Relaxed structures from a DFT study of these cases:
- Cu on In's site with added H near the interface of amorphous HfO2 on amorphous In2O3
- Cu on In's site near the interface of amorphous HfO2 on amorphous In2O3

They can include metastable forms and reference structures, such as a clean host or a free molecule. Learned potentials proposed many of the starting structures, and made any amorphous part.

A periodic cell (CuHHf40In51O158, charge +3), relaxed in HSE06:
251
Lattice="11 0 0 0 11 0 0 0 26.2338" pbc="T T T"
O 10.87 9.476 0.026
Hf 5.287 5.488 0.133
O 10.924 4.473 0.298
O 9.493 7.213 0.349
Hf 7.73 8.206 0.294
O 5.778 9.493 0.285
In 9.767 0.2 0.632
O 1.059 0.834 0.552
O 3.702 6.536 0.62
O 7.674 0.873 0.724
In 1.613 5.658 0.761
O 2.666 3.674 0.984
O 2.696 9.671 1.166
In 5.707 0.393 1.404
In 0.684 2.851 1.374
In 4.29 8.377 1.401
O 3.756 1.29 1.591
O 8.674 9.486 1.705
O 9.875 1.905 1.904
In 7.938 2.829 1.952
O 5.525 4.786 1.972
O 6.651 7.582 1.965
In 10.641 8.424 1.957
O 1.27 7.165 2.252
In 2.106 0.18 2.479
O 6.074 2.133 2.594
In 4.196 3.159 2.603
O 0.81 4.619 2.783
O 8.232 4.672 3.096
O 0.236 10.171 3.149
O 1.257 1.922 3.307
In 6.542 6.014 3.333
O 5.662 10.285 3.28
O 4.217 7.689 3.401
In 7.438 9.12 3.387
In 10.144 5.453 3.615
O 9.678 7.505 3.652
In 2.447 6.555 3.803
In 10.236 1.407 3.98
O 8.231 1.962 4.005
O 3.387 4.608 4.04
In 1.53 3.613 4.547
In 6.355 0.987 4.555
O 4.263 2.117 4.557
O 2.685 10.635 4.568
O 6.967 7.56 4.787
O 10.344 3.464 4.896
In 4.272 9.203 4.887
O 7.966 10.402 4.95
In 0.845 9.66 5.101
In 8.118 3.724 5.167
O 6.272 5.044 5.209
O 2.313 8.088 5.33
O 1.119 5.641 5.404
In 8.93 7.639 5.646
In 4.683 3.798 5.704
O 9.119 5.587 5.665
O 10.688 0.468 5.784
In 3.268 1.012 6.127
O 6.641 2.529 6.062
O 5.143 10.89 6.121
O 1.845 2.626 6.373
O 10.479 8.839 6.469
In 5.895 6.575 6.635
In 10.701 4.75 6.797
O 4.771 8.278 6.766
In 8.983 10.482 6.754
In 2.408 6.699 6.914
O 4.053 5.405 6.965
O 7.842 8.58 7.299
O 4.246 2.562 7.45
In 0.4 1.571 7.545
O 1.964 0 7.665
O 9.965 3.046 7.731
In 5.886 9.698 7.847
In 6.138 1.833 7.959
O 1.402 5.081 8.101
O 7.514 0.255 8.172
O 9.617 5.797 8.422
In 2.941 3.792 8.497
O 6.643 6.273 8.537
O 1.636 7.709 8.486
O 10.178 10.992 8.521
In 0.586 9.43 8.598
O 4.819 0.306 8.974
O 7.117 3.269 9.007
In 8.346 7.411 8.954
O 1.621 2.265 9.368
In 9.08 3.9 9.44
In 2.775 0.511 9.636
In 0.439 6.328 9.552
O 10.134 8.234 9.676
In 6.121 4.813 9.939
O 6.487 9.32 9.874
In 8.682 0.309 10.011
O 4.15 4.379 10.048
O 4.339 8.092 10.366
O 1.526 10.042 10.449
O 9.58 2.091 10.647
O 10.665 4.695 10.621
Cu 6.061 7.815 10.824
O 3.38 7.302 11.001
In 5.478 10.996 10.954
In 0.533 2.858 11.12
O 7.871 7.454 11.09
O 7.802 4.413 11.299
O 3.716 0.971 11.456
O 7.228 0.938 11.559
O 5.728 6.211 11.632
O 0.768 6.99 11.55
In 9.858 8.178 11.755
O 9.206 10.19 11.787
O 2.021 4.145 11.948
In 3.761 5.312 11.946
In 2.022 8.648 11.882
In 8.339 2.687 12.381
O 5.837 9.705 12.59
O 1.012 1.514 12.742
In 7.653 5.982 12.672
In 0.255 5.358 12.83
In 3.067 2.286 12.998
O 10.22 3.568 13.035
O 4.591 3.676 13.084
H 4.998 9.709 13.086
O 0.296 9.014 13.237
In 10.658 10.954 13.15
O 9.518 6.779 13.273
In 7.637 10.545 13.299
O 3.294 9.15 13.455
O 9.157 1.266 13.861
O 3.68 6.106 14.022
O 7.106 2.939 14.09
O 1.562 3.753 14.418
O 6.838 5.524 14.472
O 3.706 0.975 14.588
Hf 0.101 2.52 14.639
O 8.815 9.244 14.63
O 0.708 6.283 14.714
Hf 5.48 4.006 14.827
In 2.283 10.426 14.835
Hf 4.169 7.915 14.858
O 0.512 0.444 15.115
Hf 10.463 7.904 15.116
O 6.056 7.962 15.073
O 6.925 0.212 15.151
Hf 2.361 5.321 15.507
Hf 7.962 2.042 15.695
O 9.596 3.421 15.686
O 1.27 8.743 15.678
O 3.625 3.746 15.925
O 9.141 6.369 16.149
Hf 4.922 0.546 16.237
O 3.83 9.64 16.153
O 5.923 2.464 16.3
Hf 7.091 6.68 16.255
O 3.3 7.015 16.429
Hf 8.154 9.934 16.507
O 9.217 0.674 16.602
O 0.884 2.361 16.644
O 5.708 5.219 16.628
O 9.928 8.915 16.932
Hf 9.338 4.646 17.29
O 1.745 4.928 17.382
O 7.235 8.33 17.408
Hf 2.272 8.455 17.446
Hf 0.118 0.733 17.468
O 8.005 3.124 17.528
O 6.327 10.77 17.481
O 3.579 1.027 17.605
Hf 2.585 3.015 17.655
Hf 6.243 3.934 18.034
O 1.353 10.229 18.013
O 0.743 7.343 18.136
O 7.622 5.556 18.211
O 4.419 3.301 18.553
O 10.584 4.381 18.767
O 8.535 10.078 18.793
O 10.047 1.464 19.037
O 1.484 1.567 18.98
Hf 10.156 8.528 18.989
Hf 6.536 9.576 19.073
O 3.185 8.943 19.24
Hf 2.909 0.047 19.44
Hf 1.238 5.701 19.359
O 5.803 7.78 19.516
O 2.131 3.782 19.617
O 3.156 6.182 19.63
O 8.96 7.231 19.832
O 4.966 10.663 19.873
Hf 0.209 2.847 20.133
O 6.106 4.427 20.086
Hf 7.107 6.349 20.263
Hf 8.919 0.465 20.423
O 10.525 9.904 20.383
Hf 4.087 3.562 20.514
O 7.198 1.714 20.588
O 0.406 7.428 20.609
Hf 4.014 7.559 20.624
O 3.647 1.595 20.8
O 7.186 10.15 21.012
O 0.302 4.862 21.145
O 1.962 10.617 21.25
O 9.572 2.373 21.322
O 8.435 5.068 21.276
Hf 5.63 0.68 21.522
O 5.464 6.562 21.65
Hf 7.452 3.407 21.816
Hf 0.849 9.024 21.848
O 3.194 4.627 21.939
Hf 9.856 6.489 21.87
O 1.08 2.384 21.967
O 7.801 7.495 22.015
O 5.372 2.782 22.117
O 2.725 7.911 22.142
O 9.253 0.053 22.378
O 9.984 8.458 22.694
O 4.253 10.837 22.718
Hf 2.484 0.998 22.81
Hf 8.005 9.483 22.896
Hf 1.299 4.379 22.983
O 6.486 4.689 23.235
O 0.502 6.356 23.236
Hf 10.219 1.673 23.265
O 6.752 0.224 23.484
O 8.208 2.683 23.483
Hf 6.595 6.692 23.506
Hf 4.427 4.32 23.558
O 6.153 8.727 23.669
O 0.806 0.465 23.764
O 2.973 2.757 23.794
O 10.729 3.56 23.925
O 9.027 6.229 23.945
O 1.136 8.908 23.919
Hf 2.609 7.234 24.147
O 4.659 6.29 24.226
O 2.518 5.171 24.393
Hf 5.015 10.24 24.537
O 3.127 0.381 24.842
Hf 10.422 7.806 24.756
O 8.557 8.985 24.821
O 9.344 1.04 25.008
O 3.502 8.862 24.993
Hf 7.406 1.692 25.073
In 9.367 4.584 25.21
O 4.909 3.773 25.466
O 5.46 1.068 25.55
O 6.815 6.582 25.642
Hf 1.751 10.096 25.585
O 1.201 7.2 25.655
In 3.479 2.188 25.865
O 7.854 3.487 26.127

A periodic cell (CuHHf40In51O158, charge +2, net moment 1 μB), relaxed in HSE06:
251
Lattice="11 0 0 0 11 0 0 0 26.2338" pbc="T T T"
O 10.885 9.513 0.056
Hf 5.481 5.565 0.296
O 9.508 7.201 0.323
Hf 7.709 8.159 0.255
O 5.802 9.496 0.297
O 10.976 4.55 0.43
In 9.845 0.258 0.611
O 1.074 0.857 0.574
O 3.796 6.513 0.58
O 7.753 0.858 0.735
In 1.74 5.713 0.685
O 2.717 3.692 0.996
O 2.768 9.714 1.138
In 5.749 0.377 1.401
In 0.779 2.894 1.396
In 4.285 8.341 1.446
O 3.802 1.305 1.612
O 6.445 7.214 1.656
O 8.633 9.335 1.745
O 9.93 1.968 1.9
In 10.69 8.375 1.943
In 7.972 2.844 2.012
O 5.566 4.654 2.062
O 1.453 7.287 2.145
In 2.142 0.178 2.474
O 6.136 2.062 2.633
In 4.222 3.106 2.683
O 1.029 4.793 2.901
O 8.299 4.681 3.043
O 0.22 10.21 3.126
O 1.376 1.974 3.29
O 5.66 10.244 3.269
In 6.588 5.911 3.381
O 4.187 7.623 3.436
In 7.455 9.194 3.399
In 10.175 5.353 3.614
In 2.36 6.497 3.822
O 10.022 7.452 3.773
In 10.325 1.432 3.919
O 8.288 1.962 4.089
O 3.504 4.524 4.17
O 7.164 7.535 4.511
O 2.689 10.583 4.539
In 6.367 0.974 4.559
In 1.592 3.627 4.643
O 4.383 2.011 4.651
O 10.45 3.444 4.771
In 4.222 9.084 4.933
O 7.869 10.403 5.035
In 0.815 9.622 5.075
O 6.416 4.976 5.338
O 2.251 8.072 5.38
In 8.325 3.577 5.454
O 1.293 5.602 5.579
In 8.975 7.541 5.645
O 10.72 0.491 5.717
O 9.213 5.503 5.691
In 4.788 3.724 5.794
In 3.235 0.903 6.14
O 6.73 2.395 6.208
O 5.107 10.7 6.222
O 1.86 2.571 6.42
O 10.375 8.907 6.502
O 4.676 7.944 6.741
In 9.019 10.583 6.697
In 6.073 6.339 6.945
In 10.762 4.948 6.992
In 2.62 6.703 7.013
O 4.214 5.237 7.2
O 7.547 7.896 7.186
O 9.667 3.124 7.447
In 0.364 1.615 7.519
O 4.239 2.381 7.474
O 1.932 10.921 7.619
In 6.045 1.411 7.866
In 5.763 9.374 7.931
O 1.553 5.013 8.153
O 7.468 10.808 8.197
O 10.118 6.483 8.296
O 10.203 0.106 8.399
In 2.973 3.622 8.541
O 7.273 5.256 8.554
In 0.432 9.258 8.573
O 1.772 7.667 8.651
O 4.763 0.013 9.022
In 8.306 7.201 9.023
In 8.66 3.5 9.315
O 1.508 2.201 9.358
O 6.088 7.855 9.355
In 2.674 0.389 9.595
O 6.647 2.491 9.557
In 0.657 6.02 9.744
O 9.591 8.87 9.703
H 3.01 7.498 10.049
In 8.796 10.876 10.001
O 10.348 4.385 10.053
In 6.017 4.635 10.103
O 4.045 4.306 10.153
O 1.377 10 10.391
O 9.313 1.861 10.632
In 5.591 0.822 10.819
O 3.282 7.459 10.986
O 6.507 9.855 11.015
In 0.35 2.902 11.1
O 7.904 7.338 11.149
Cu 6.003 8.094 11.159
O 3.645 1.212 11.275
O 7.661 4.348 11.39
O 1.616 4.787 11.485
O 5.647 6.246 11.527
O 0.405 7.166 11.455
In 9.688 8.308 11.821
In 3.605 5.478 11.906
In 1.867 8.695 11.909
O 8.978 10.283 12.048
O 6.797 1.151 12.383
In 8.271 2.649 12.435
O 1.067 1.727 12.744
In 7.487 5.967 12.762
O 10.192 3.696 12.872
In 0.164 5.524 12.942
In 3.098 2.265 12.993
O 5.943 8.429 12.99
O 4.455 3.802 13.095
In 7.093 10.212 13.192
O 9.381 6.801 13.335
O 0.187 9.044 13.293
O 3.18 9.198 13.42
In 10.186 10.812 13.684
O 3.601 6.301 13.887
O 9.268 1.601 14.011
O 7.211 3.376 14.22
O 1.545 4.042 14.203
Hf 0.156 2.663 14.541
O 6.42 5.939 14.503
O 3.704 1.034 14.559
Hf 4.458 8.069 14.585
O 8.818 9.371 14.626
O 0.642 6.398 14.808
In 2.253 10.479 14.758
Hf 5.425 4.141 14.86
O 6.907 0.285 15.098
O 0.524 0.565 15.122
Hf 10.411 7.973 15.188
Hf 2.392 5.517 15.459
O 6.217 8.421 15.523
Hf 7.983 2.135 15.659
O 9.686 3.557 15.689
O 1.181 8.88 15.689
O 3.584 3.878 15.871
O 3.837 9.745 16.021
Hf 4.926 0.596 16.198
O 9.038 6.444 16.154
O 3.405 7.195 16.233
O 5.913 2.529 16.279
Hf 7.038 6.811 16.417
O 0.968 2.479 16.545
Hf 8.041 9.977 16.502
O 9.193 0.7 16.574
O 5.717 5.249 16.707
O 9.883 8.999 16.931
Hf 9.348 4.722 17.276
Hf 2.338 8.567 17.317
Hf 0.142 0.862 17.414
O 1.809 5.084 17.356
O 8.046 3.18 17.503
O 6.286 10.763 17.475
O 3.621 1.123 17.591
Hf 2.597 3.152 17.635
O 7.449 8.348 17.667
O 1.392 10.37 17.938
Hf 6.275 3.949 18.067
O 0.777 7.476 18.087
O 7.627 5.6 18.266
O 4.424 3.39 18.556
O 10.629 4.479 18.728
O 8.543 10.24 18.818
O 1.507 1.703 18.926
O 10.079 1.577 19.017
Hf 10.144 8.618 18.963
O 3.207 9.056 19.146
Hf 6.573 9.667 19.129
Hf 1.252 5.833 19.324
Hf 2.926 0.153 19.394
O 5.811 7.873 19.497
O 2.147 3.907 19.611
O 3.168 6.286 19.605
O 9.016 7.285 19.872
O 4.97 10.739 19.908
Hf 0.237 2.959 20.12
O 6.12 4.481 20.105
Hf 7.131 6.424 20.247
Hf 8.96 0.571 20.42
O 10.55 9.992 20.352
Hf 4.098 3.659 20.528
O 7.221 1.804 20.59
O 0.444 7.524 20.567
Hf 4.014 7.694 20.556
O 3.663 1.696 20.791
O 0.296 4.95 21.133
O 7.207 10.246 21.051
O 1.978 10.726 21.223
O 9.612 2.465 21.323
O 8.444 5.148 21.277
Hf 5.648 0.773 21.538
O 5.452 6.651 21.566
Hf 7.451 3.498 21.835
Hf 9.897 6.558 21.849
Hf 0.87 9.119 21.816
O 1.115 2.49 21.966
O 3.211 4.71 21.97
O 7.808 7.571 22.024
O 5.386 2.848 22.135
O 2.758 8.069 22.087
O 9.296 0.135 22.382
O 10.007 8.53 22.672
O 4.278 10.943 22.743
Hf 2.509 1.09 22.809
Hf 8.04 9.565 22.905
Hf 1.328 4.469 22.981
O 0.671 6.486 23.138
O 6.468 4.788 23.198
Hf 10.252 1.778 23.262
Hf 6.476 6.808 23.415
O 6.79 0.311 23.521
O 8.228 2.763 23.496
Hf 4.437 4.403 23.618
O 6.154 8.839 23.645
O 0.838 0.574 23.766
O 3.031 2.819 23.818
O 9.26 6.263 23.93
O 1.138 9.016 23.897
O 10.78 3.648 23.976
O 4.58 6.426 24.081
Hf 2.603 7.299 24.067
O 2.505 5.222 24.454
Hf 5.026 10.311 24.554
Hf 10.451 7.872 24.731
O 8.567 9.013 24.826
O 3.153 0.458 24.879
O 3.504 8.934 24.943
O 9.394 1.115 25.004
Hf 7.464 1.753 25.092
In 9.438 4.688 25.299
O 4.982 3.908 25.517
O 6.893 6.574 25.451
O 5.51 1.137 25.593
O 1.226 7.277 25.621
Hf 1.79 10.139 25.576
In 3.579 2.264 25.884
O 7.915 3.54 26.172

A periodic cell (CuHHf40In51O158, charge +2, net moment 1 μB), relaxed in HSE06:
251
Lattice="11 0 0 0 11 0 0 0 26.2338" pbc="T T T"
O 10.873 9.474 0.025
Hf 5.285 5.499 0.133
O 10.928 4.474 0.286
O 9.492 7.213 0.345
Hf 7.73 8.208 0.288
O 5.782 9.502 0.274
O 1.055 0.836 0.549
In 9.771 0.201 0.637
O 3.704 6.554 0.614
O 7.674 0.875 0.723
In 1.612 5.662 0.776
O 2.663 3.681 0.982
O 2.709 9.679 1.161
In 5.704 0.403 1.4
In 0.679 2.856 1.375
In 4.306 8.387 1.419
O 3.751 1.298 1.584
O 8.674 9.485 1.697
O 9.868 1.911 1.904
O 6.629 7.591 1.947
In 7.932 2.842 1.956
O 5.519 4.797 1.971
In 10.643 8.423 1.962
O 1.283 7.177 2.255
In 2.105 0.185 2.479
O 6.067 2.143 2.587
In 4.187 3.171 2.603
O 0.801 4.624 2.771
O 8.222 4.689 3.088
O 0.244 10.166 3.137
O 1.252 1.931 3.301
In 6.533 6.034 3.333
O 5.656 10.293 3.262
O 4.224 7.702 3.415
In 7.436 9.136 3.381
In 10.14 5.454 3.626
O 9.676 7.504 3.646
In 2.449 6.575 3.817
In 10.226 1.435 3.986
O 8.219 1.989 4.007
O 3.374 4.629 4.032
O 4.236 2.146 4.546
In 1.524 3.625 4.548
In 6.344 1.002 4.558
O 2.684 10.645 4.559
O 6.974 7.583 4.771
O 10.335 3.483 4.882
In 4.278 9.22 4.907
O 7.966 10.433 4.92
In 0.85 9.675 5.101
In 8.098 3.747 5.173
O 6.261 5.077 5.205
O 2.324 8.1 5.341
O 1.099 5.654 5.397
In 4.671 3.823 5.702
O 9.108 5.593 5.664
In 8.93 7.645 5.652
O 10.688 0.482 5.77
O 6.603 2.567 6.044
In 3.256 1.028 6.125
O 5.133 10.918 6.099
O 1.816 2.624 6.365
O 10.48 8.849 6.441
In 5.889 6.601 6.647
In 8.981 10.498 6.731
In 10.688 4.762 6.81
O 4.807 8.326 6.78
O 4.051 5.439 6.944
In 2.393 6.702 6.923
O 7.863 8.595 7.291
O 4.22 2.58 7.435
In 0.382 1.568 7.561
O 1.95 0 7.654
O 9.951 3.05 7.716
In 5.928 9.737 7.872
In 6.115 1.877 7.961
O 7.515 0.335 8.072
O 1.4 5.082 8.096
O 9.604 5.806 8.423
In 2.922 3.784 8.525
O 6.634 6.31 8.539
O 1.609 7.715 8.474
O 10.147 10.987 8.511
In 0.564 9.438 8.602
O 4.811 0.319 8.968
O 7.095 3.328 8.973
In 8.332 7.44 8.989
O 1.613 2.246 9.371
In 9.07 3.882 9.445
In 2.771 0.483 9.634
In 0.418 6.333 9.55
O 10.141 8.252 9.669
O 6.689 9.478 9.861
In 8.592 0.22 9.996
O 4.156 4.35 10.042
In 6.125 4.858 9.961
O 4.294 8.27 10.488
O 1.485 10.059 10.458
O 9.56 2.033 10.626
O 10.679 4.664 10.595
Cu 6.084 7.88 10.886
O 3.341 7.282 10.968
In 5.465 10.95 10.955
In 0.514 2.834 11.122
O 7.975 7.394 11.114
O 7.839 4.381 11.296
O 3.708 0.938 11.458
O 7.202 0.932 11.587
O 0.73 6.979 11.551
O 5.743 6.12 11.663
In 9.861 8.155 11.768
In 2.046 8.628 11.836
O 9.199 10.173 11.807
In 3.781 5.325 11.931
O 2.029 4.137 11.952
In 8.337 2.653 12.363
O 5.848 9.68 12.609
O 1.016 1.504 12.748
In 7.664 5.961 12.662
In 0.263 5.343 12.832
In 3.072 2.272 12.978
O 10.23 3.547 13.024
O 4.587 3.648 13.091
H 4.993 9.649 13.076
In 10.661 10.944 13.127
O 0.321 9.013 13.242
O 9.539 6.763 13.336
In 7.636 10.534 13.299
O 3.297 9.101 13.458
O 9.164 1.259 13.868
O 7.111 2.949 14.088
O 3.755 6.049 14.077
O 1.557 3.747 14.432
O 6.87 5.524 14.492
O 3.692 0.951 14.583
Hf 0.102 2.504 14.634
O 8.81 9.23 14.642
O 0.748 6.286 14.711
Hf 5.479 4.022 14.81
In 2.273 10.393 14.801
Hf 4.183 7.893 14.866
O 0.513 0.432 15.118
Hf 10.464 7.883 15.104
O 6.066 7.969 15.107
O 6.921 0.211 15.151
Hf 2.375 5.305 15.512
Hf 7.957 2.038 15.681
O 9.601 3.413 15.686
O 1.262 8.739 15.69
O 3.626 3.721 15.941
Hf 4.913 0.538 16.222
O 9.163 6.36 16.177
O 3.821 9.629 16.155
O 5.918 2.461 16.292
Hf 7.104 6.67 16.26
O 3.297 7.009 16.441
Hf 8.153 9.925 16.501
O 9.211 0.667 16.605
O 5.702 5.226 16.636
O 0.881 2.35 16.651
O 9.931 8.92 16.939
Hf 9.344 4.63 17.289
O 1.751 4.917 17.39
O 7.257 8.318 17.429
Hf 2.273 8.455 17.437
Hf 0.114 0.715 17.456
O 8.001 3.116 17.522
O 6.315 10.749 17.474
O 3.58 1.013 17.606
Hf 2.587 3 17.651
Hf 6.236 3.925 18.022
O 1.344 10.218 18.034
O 0.748 7.335 18.141
O 7.625 5.543 18.216
O 4.421 3.283 18.559
O 10.588 4.369 18.772
O 8.534 10.079 18.802
O 10.05 1.454 19.035
O 1.486 1.554 18.984
Hf 10.161 8.524 18.983
Hf 6.539 9.57 19.068
O 3.187 8.934 19.245
Hf 2.909 0.039 19.437
Hf 1.243 5.692 19.355
O 5.804 7.774 19.52
O 2.134 3.77 19.621
O 3.163 6.164 19.639
O 8.971 7.218 19.834
O 4.967 10.659 19.874
Hf 0.214 2.836 20.127
O 6.108 4.419 20.082
Hf 7.112 6.34 20.251
Hf 8.922 0.459 20.42
O 10.524 9.896 20.387
Hf 4.088 3.557 20.513
O 7.2 1.709 20.589
O 0.414 7.423 20.613
Hf 4.015 7.551 20.623
O 3.648 1.59 20.804
O 7.184 10.148 21.015
O 0.305 4.859 21.146
O 9.575 2.368 21.32
O 8.434 5.065 21.279
O 1.964 10.611 21.254
Hf 5.63 0.675 21.518
O 5.469 6.55 21.649
Hf 7.45 3.402 21.813
Hf 0.851 9.018 21.847
O 3.194 4.621 21.94
Hf 9.858 6.487 21.864
O 1.081 2.379 21.969
O 7.803 7.495 22.009
O 5.373 2.779 22.117
O 2.73 7.905 22.145
O 9.255 0.05 22.379
O 9.986 8.454 22.694
O 4.256 10.835 22.719
Hf 2.487 0.995 22.809
Hf 8.005 9.48 22.892
Hf 1.299 4.378 22.98
O 6.488 4.683 23.239
O 0.501 6.353 23.238
Hf 10.221 1.67 23.263
O 6.756 0.22 23.488
O 8.21 2.678 23.48
Hf 6.599 6.688 23.498
Hf 4.428 4.32 23.558
O 6.155 8.723 23.667
O 0.809 0.463 23.766
O 2.975 2.755 23.795
O 10.727 3.558 23.921
O 9.025 6.228 23.94
O 1.138 8.905 23.92
O 4.661 6.291 24.222
Hf 2.612 7.232 24.151
O 2.521 5.17 24.389
Hf 5.019 10.24 24.539
O 3.129 0.383 24.843
Hf 10.425 7.804 24.756
O 8.56 8.986 24.818
O 9.348 1.039 25.01
O 3.504 8.865 24.985
Hf 7.41 1.69 25.074
In 9.367 4.585 25.206
O 5.461 1.076 25.546
O 4.905 3.782 25.47
O 6.819 6.582 25.635
Hf 1.754 10.096 25.586
O 1.201 7.196 25.656
In 3.478 2.193 25.865
O 7.856 3.487 26.124

A periodic cell (CuHHf40In51O158, charge +1), relaxed in HSE06:
251
Lattice="11 0 0 0 11 0 0 0 26.2338" pbc="T T T"
Hf 5.348 5.569 0.15
O 10.916 9.53 0.063
O 9.527 7.241 0.331
Hf 7.748 8.249 0.288
O 5.84 9.545 0.266
O 0.002 4.571 0.356
In 9.828 0.253 0.625
O 1.114 0.888 0.553
O 3.774 6.622 0.64
O 7.743 0.909 0.742
In 1.704 5.77 0.823
O 2.746 3.752 0.979
O 2.816 9.748 1.147
In 5.755 0.438 1.389
In 0.786 2.928 1.365
In 4.381 8.428 1.522
O 3.823 1.371 1.598
O 8.702 9.445 1.743
O 9.949 1.977 1.873
O 6.58 7.551 1.898
In 8 2.878 1.979
O 5.589 4.779 1.955
In 10.695 8.447 1.999
O 1.434 7.338 2.261
In 2.174 0.227 2.462
O 6.144 2.149 2.624
In 4.248 3.227 2.641
O 1.008 4.778 2.812
O 8.391 4.775 2.804
O 0.28 10.237 3.141
O 5.668 10.291 3.212
O 1.386 2.013 3.259
In 6.721 5.927 3.288
In 7.413 9.115 3.372
O 4.219 7.771 3.506
In 10.197 5.361 3.599
O 9.919 7.452 3.73
In 10.347 1.489 3.903
In 2.454 6.616 3.896
O 8.319 2.063 4.073
O 3.512 4.698 4.104
In 6.386 1.035 4.502
O 2.718 10.666 4.515
O 4.279 2.225 4.58
In 1.667 3.681 4.576
O 7.157 7.496 4.654
O 10.516 3.487 4.769
O 7.927 10.439 4.882
In 4.284 9.254 4.988
In 0.904 9.707 5.112
O 6.486 4.951 5.184
O 1.311 5.645 5.549
O 2.332 8.147 5.474
In 8.351 3.561 5.552
O 10.738 0.524 5.68
O 9.242 5.478 5.661
In 9.098 7.517 5.684
In 4.824 3.829 5.799
O 5.125 0.009 6.036
In 3.223 1.049 6.072
O 6.683 2.456 6.158
O 1.806 2.622 6.388
In 6.152 6.584 6.514
O 10.445 8.935 6.458
In 9.05 10.574 6.583
O 4.878 8.242 6.753
In 10.84 4.817 6.927
O 4.362 5.497 7.024
In 2.611 6.708 7.058
O 7.69 7.85 7.262
O 9.643 3.06 7.397
In 0.365 1.592 7.508
O 4.246 2.486 7.471
O 1.931 10.927 7.533
In 5.995 1.288 7.704
O 7.505 10.744 7.956
O 1.661 4.958 8.138
O 10.307 6.476 8.096
In 5.983 9.252 8.217
O 10.217 0.078 8.369
O 7.397 5.114 8.495
In 0.427 9.209 8.56
In 2.996 3.545 8.686
O 1.785 7.653 8.688
O 4.73 10.912 8.91
In 8.52 6.977 8.97
In 8.499 3.416 9.297
O 1.539 2.122 9.371
O 6.08 7.466 9.416
In 2.696 0.255 9.516
O 6.796 2.064 9.45
In 0.671 5.966 9.69
O 9.646 8.826 9.65
O 10.274 4.344 9.877
In 8.747 10.811 9.901
In 6.011 5.313 10.015
O 4.192 4.428 10.121
O 6.75 9.801 10.316
O 1.439 9.899 10.432
In 5.689 0.717 10.7
O 9.319 1.796 10.658
In 0.213 2.874 11.016
O 8.315 6.948 11.016
Cu 6.304 8.182 11.056
O 3.711 1.018 11.2
O 7.443 4.236 11.3
O 1.503 4.58 11.38
O 0.456 7.047 11.446
O 5.829 6.547 11.818
In 9.744 8.239 11.768
O 3.359 7.053 11.9
In 1.94 8.526 11.903
In 3.417 5.005 11.989
O 9.087 10.248 12.013
O 6.781 1.042 12.366
In 8.189 2.595 12.4
O 0.978 1.639 12.655
In 7.806 5.788 12.697
O 6.231 8.831 12.738
O 10.088 3.711 12.83
In 3.104 1.851 12.963
In 0.194 5.485 12.992
O 4.358 3.463 13.056
In 10.613 0.01 13.249
O 0.241 9.035 13.279
O 9.498 6.832 13.438
Hf 4.762 7.532 13.437
O 3.317 9.054 13.437
In 7.423 10.378 13.397
O 9.261 1.516 13.977
O 7.157 3.417 14.183
O 1.44 4.039 14.193
O 3.927 5.762 14.16
O 6.538 6.053 14.32
O 3.76 0.846 14.614
Hf 0.111 2.645 14.588
Hf 5.277 4.182 14.792
O 0.741 6.469 14.79
O 8.713 9.296 14.765
In 2.403 10.225 14.869
O 0.672 0.53 15.025
O 6.949 0.347 15.224
Hf 10.403 8.005 15.177
O 5.501 8.132 15.314
Hf 7.954 2.22 15.64
Hf 2.376 5.52 15.602
O 9.659 3.623 15.668
O 1.171 8.863 15.803
O 3.513 3.781 15.92
H 4.907 8.693 15.867
O 9.011 6.507 16.155
Hf 4.915 0.639 16.337
O 5.879 2.598 16.275
Hf 6.949 6.859 16.251
O 3.81 9.836 16.484
O 9.263 0.85 16.599
O 0.91 2.443 16.556
O 5.688 5.292 16.558
O 3.21 7.025 16.552
Hf 8.177 10.127 16.609
O 9.89 9.026 17.004
Hf 9.317 4.797 17.277
O 1.654 4.971 17.409
Hf 2.365 8.52 17.427
O 7.114 8.51 17.357
Hf 0.151 0.826 17.453
O 8.011 3.263 17.485
O 6.366 10.975 17.583
O 3.597 1.206 17.699
Hf 2.548 3.108 17.668
Hf 6.22 4.034 17.99
O 1.296 10.308 18.128
O 7.532 5.704 18.173
O 0.733 7.422 18.175
O 4.379 3.519 18.536
O 10.526 4.479 18.796
O 8.522 10.168 18.832
O 10.055 1.53 19.046
O 1.458 1.683 18.955
Hf 10.219 8.627 19.017
Hf 6.512 9.682 19.11
O 3.156 9.006 19.318
Hf 2.879 0.12 19.438
Hf 1.224 5.795 19.361
O 5.806 7.867 19.527
O 2.105 3.866 19.654
O 3.155 6.226 19.672
O 8.983 7.309 19.806
O 4.942 10.74 19.902
Hf 0.19 2.948 20.132
O 6.141 4.489 20.072
Hf 7.124 6.428 20.243
Hf 8.928 0.546 20.437
O 10.514 9.994 20.447
Hf 4.077 3.671 20.508
O 7.202 1.788 20.594
Hf 4.011 7.627 20.633
O 0.421 7.526 20.653
O 3.645 1.701 20.795
O 7.178 10.233 21.038
O 0.29 4.96 21.171
O 9.568 2.47 21.326
O 8.441 5.161 21.279
O 1.964 10.725 21.268
Hf 5.624 0.776 21.529
O 5.493 6.624 21.646
Hf 7.461 3.488 21.809
Hf 9.87 6.577 21.882
Hf 0.866 9.123 21.877
O 1.071 2.481 21.986
O 3.2 4.71 21.959
O 7.831 7.588 22.009
O 5.378 2.871 22.114
O 2.745 7.994 22.164
O 9.254 0.151 22.401
O 10.006 8.545 22.727
O 4.267 10.931 22.735
Hf 2.496 1.092 22.823
Hf 8.025 9.567 22.911
Hf 1.306 4.469 23.001
O 6.509 4.758 23.235
Hf 10.236 1.774 23.267
O 0.528 6.443 23.264
O 6.77 0.291 23.504
O 8.211 2.728 23.468
Hf 6.624 6.758 23.485
Hf 4.449 4.401 23.565
O 6.182 8.794 23.672
O 0.822 0.55 23.762
O 3.001 2.836 23.811
O 9.062 6.302 23.943
O 1.162 8.99 23.941
O 10.737 3.656 23.966
O 4.689 6.371 24.226
Hf 2.641 7.306 24.155
O 2.546 5.247 24.402
Hf 5.051 10.307 24.546
Hf 10.46 7.879 24.77
O 8.586 9.064 24.844
O 3.157 0.461 24.859
O 9.39 1.115 25.015
O 3.538 8.941 24.962
Hf 7.459 1.765 25.084
In 9.418 4.716 25.296
O 4.96 3.862 25.463
O 5.508 1.144 25.567
O 6.879 6.621 25.605
Hf 1.814 10.149 25.608
O 1.248 7.28 25.676
In 3.552 2.265 25.874
O 7.915 3.537 26.124
